A chromium dopant on an aluminum site (Cr_Al) in wurtzite aluminum nitride [No. 186] (charge +2, spin 1/2, about Cs symmetry, nucleus: Al with 4 N at 1.87 to 1.97 Å, 3.16 Å from the atom with the most spin, mean of 2 alike) was studied in DD-PBE0 on HSE06 geometries (remark: the isotropic part lacks core polarization), where its ²⁷Al isotropic hyperfine coupling constant equals 12.8 MHz and its ²⁷Al anisotropic hyperfine constant b (A∥ = a + 2b) equals 1.42 MHz.